DFT results

r²SCAN gives a Ga atom (bonded to 4 O; 2.70 Å from the defect) at an O vacancy (charge +2; the missing O was bonded to 4 Ga; nearest metals Ga at 2.1 Å, Ga at 2.3 Å, Ga at 2.4 Å, Ga at 2.7 Å and Ga at 3.1 Å) in amorphous In-Ga oxide (In:Ga = 1:5) (remark: not checked against measurements; a learned potential made the glass; includes a lasting rearrangement of the glass; without the cell's charged background, about 0.2 eV higher per unit of positive charge; with the core hole its sign may differ) a Ga 1s binding energy shift in the initial-state approximation, relative to the Ga mean in the pristine film of 0.05 eV and an initial-state Ga 1s core-level binding energy shift relative to the same atom in the defect-free structure of 0.10 eV.
r²SCAN predicts that a Ga atom (bonded to 4 O; 2.93 Å from the defect) at interstitial H (charge -1; as a hydroxyl; nearest metals Ga at 2.4 Å, Ga at 2.5 Å, Ga at 2.9 Å, Ga at 3.0 Å and Ga at 3.2 Å) in amorphous Ga-Zn oxide (Ga:Zn = 5:1) (remark: not checked against measurements; a learned potential made the glass; metals trap two of the electrons; includes a lasting rearrangement of the glass; without the cell's charged background, about 0.2 eV higher per unit of positive charge; with the core hole its sign may differ) has a Ga 1s binding energy shift in the initial-state approximation, relative to the Ga mean in the pristine film of 0.03 eV and an initial-state Ga 1s core-level binding energy shift relative to the same atom in the defect-free structure of 0.05 eV.